crystal	space group	case	theory	remark	result
ilmenite-type TaLiO3	-	[11-20]–[0001] shear strain: +1.8%	PBE	-	strain energy 0.164 meV atom⁻¹; shear stress 0.255 GPa
Zr6CO	P312, No. 149	-	PBEsol	-	formation enthalpy -0.98 eV/atom
ordered Sn0.125Si0.875	R3, No. 146	at 3 gigapascals	GFN1-xTB (tight binding)	-	volume per atom 19.9 Å³/atom
Mo4Se3Te5	Pm	at 2 GPa	r2SCAN+rVV10	doubtful: the average over energy may be far from the value at the Fermi level itself, and can even change the other way	average DOS within approximately ±0.4 eV of the Fermi level 0.293 states/eV per atom